First-principles data

Crystal	Case	Method	Remark	Adsorption energy (negative if bound) [eV]
acetic acid adsorbed on dried amorphous SiO2, with strained, exposed Si and 1.4 free OH per nm²	coverage 0.69 per nm², intact	CCSD(T)-corrected RPA+rSE//r2SCAN+rVV10	this method missed its lab check; one small patch, and a learned potential made the glass; the surface is metastable, as it has a lower form; at best metastable, as a reacted form is lower in r2SCAN+rVV10	-1.39